Computed values

BC$_{2}$N(110) surface (space group P222$_{1}$), d$_{slab}$ = 7.7 Å by HSE06@PBE -> theoretical minimum direct energy gap 1.283 eV
L12 MnPt$_{3}$(111) surface (space group Pm-3m), d$_{slab}$ = 6.7 Å by DFT-PBEsol -> work function 5.39 eV
In2Te5 (space group Cmc21) by PBE+D3(BJ) -> lattice parameter along the a axis 4.321 angstrom, unit-cell edge length b 16.29 angstrom, lattice constant c 13.32 angstrom, D$_{calc}$ 6.147 g/cm³, mean NN distance 2.830 angstrom, mean interlayer distance 6.658 angstrom
CdHgSSe(11-20) surface (space group R3m), d$_{slab}$ = 8.4 Å by PET-OMat-S (machine-learned potential) -> surface energy per unit area 0.19 J m⁻²
TaSn$_{2}$S$_{5}$Se (space group Cm) by DFT (LDA) (remark: doubtful: it includes the strain energy of another functional's geometry) -> formation energy from the elements -0.66 eV atom⁻¹
InGaS$_{2}$ (space group R3m), nanosheet, 2-layer-thick film by PBE+D3(BJ) (remark: doubtful) -> ionization potential (IP) 6.32 eV
PdAu, (11-20) film, about 7 Å thick ({110} on the underlying cubic axes), with Ag for the outermost Pd by DFT-PBEsol -> work function 4.90 eV
B$_{2}$NP (space group R3m) by DFT-PBE -> volume per atom 8.9 Å³ per atom